Calculated properties

Formula & System & Functional & Remark & Result \\
\hline
amorphous SiOCN with 11% H (modelled as Si40O40N18C10H14) & reaction Si-N + HBr → Si-Br + H-N of one molecule with one Si-N bond, at one 1.73 Å bond picked as typical, with the attacked Si bonded to 3 O and 1 N, and the leaving N to 3 Si at angles of 115° and 122° to the bond & transition-state theory on r2SCAN+rVV10 & not checked against measurements; the glass is a bond-switching model; the highest of 2 saddles; no tunnelling or back reaction & log10 of the frequency factor in s⁻¹ at 25 °C, zero-point term included 12.3; log10(k/s⁻¹) at 400 °C, with the molecule already next to the bond -5.3; log10 per-bond rate (s⁻¹, equilibrated with 1 bar of gas, 400 °C) -9.3; log10 of the frequency factor in s⁻¹ at 400 °C, zero-point term included 12.2; log10(k/s⁻¹) at 900 °C, with the molecule already next to the bond 2.1; log10 per-bond rate (s⁻¹, equilibrated with 1 bar of gas, 900 °C) -3.0 \\
SiO2 (amorphous, densified) & reaction Si-O + NH3 → Si-NH2 + H-O of one molecule with one Si-O bond, one site chosen for a low-lying TS, d(Si–O) = 1.64 Å, ∠Si–O–Si = 122°, 4 O on the attacked Si, 2 Si on the leaving O & transition-state theory on r2SCAN+rVV10 & not checked against measurements; the glass is a bond-switching model; no tunnelling or back reaction & log10 of the frequency factor in s⁻¹ at 900 °C, zero-point term included 13.2 \\
silicon-rich a-SiN:H ([H] = 13 at.%, cell composition Si52N56H16) & reaction Si-H + HBr → Si-Br + H2 of one molecule with one Si-H bond, at one 1.5 Å bond picked for a low transition state and for a low product, with the attacked Si bonded to 1 H, 2 N and 1 Si, and the leaving H to 1 Si & transition-state theory on r2SCAN+rVV10 & not checked against measurements; the glass is a bond-switching model; no tunnelling or back reaction & log10 of the frequency factor in s⁻¹ at 25 °C, zero-point term included 13.3; log10(k/s⁻¹) at 400 °C, with the molecule already next to the bond 11.2; log10 per-bond rate (s⁻¹, equilibrated with 1 bar of gas, 400 °C) 6.0; log10 of the frequency factor in s⁻¹ at 400 °C, zero-point term included 13.4; log10(k/s⁻¹) at 900 °C, with the molecule already next to the bond 12.2; log10 per-bond rate (s⁻¹, equilibrated with 1 bar of gas, 900 °C) 6.2 \\
Zn2SiO4 glass & reaction Zn-O + H2 → Zn-H + H-O of one molecule with one Zn-O bond, at a representative 2.07 Å Zn–O bond, with the attacked Zn coordinated by 5 O, and the leaving O by 1 Si and 3 Zn at 96°, 117° and 121° to that bond & transition-state theory on r2SCAN+rVV10 & not checked against measurements; a learned potential made the glass; reducing the cations instead may be far more favourable; a higher saddle may lie on the way; no tunnelling or back reaction & log10 of the frequency factor in s⁻¹ at 25 °C, zero-point term included 12.4; log10 of the frequency factor in s⁻¹ at 400 °C, zero-point term included 12.6; log10 of the frequency factor in s⁻¹ at 900 °C, zero-point term included 12.6 \\
amorphous SiO2 (OH/Si = 1/6, modeled as Si36O75H6) & reaction Si-OH + HBr → Si-Br + H2O of one molecule with one Si-OH bond, single site chosen for low TS energy, bond length: 1.61 Å, attacked Si coordination: 4 O, leaving O coordination: 1 H + 1 Si, bond angle at that O: 125° & transition-state theory on r2SCAN+rVV10 & not checked against measurements; the glass is a bond-switching model; the highest of 2 saddles; no tunnelling or back reaction & log10 of the frequency factor in s⁻¹ at 25 °C, zero-point term included 10.1; log10(k/s⁻¹) at 400 °C, with the molecule already next to the bond 5.2; log10 per-bond rate (s⁻¹, equilibrated with 1 bar of gas, 400 °C) -0.9; log10 of the frequency factor in s⁻¹ at 400 °C, zero-point term included 11.1; log10(k/s⁻¹) at 900 °C, with the molecule already next to the bond 8.0; log10 per-bond rate (s⁻¹, equilibrated with 1 bar of gas, 900 °C) 1.6 \\
Si2N2O glass & reaction Si-O + H2S → Si-SH + H-O of one molecule with one Si-O bond, representative scissile bond of 1.64 Å, attacked Si center bearing 1 O and 3 N, departing O 2-fold coordinated by Si with a bond angle of 114° & transition-state theory on r2SCAN+rVV10 & not checked against measurements; a learned potential made the glass; other bonds change too; the highest of 2 saddles; includes the molecule's move from another atom, where it may react more easily; the attacked bond doesn't fully break; no tunnelling or back reaction & log10 of the frequency factor in s⁻¹ at 25 °C, zero-point term included 14.6; log10(k/s⁻¹) at 400 °C, with the molecule already next to the bond -1.3; log10 of the frequency factor in s⁻¹ at 400 °C, zero-point term included 14.0; log10(k/s⁻¹) at 900 °C, with the molecule already next to the bond 5.1; log10 of the frequency factor in s⁻¹ at 900 °C, zero-point term included 13.8 \\